Compound	Symmetry	Method	Bulk modulus B_0 [GPa]
Ta5Al3C	P63/mcm, no. 193	DFT (r2SCAN)	198
CdAs2O6	P321	r²SCAN+rVV10	189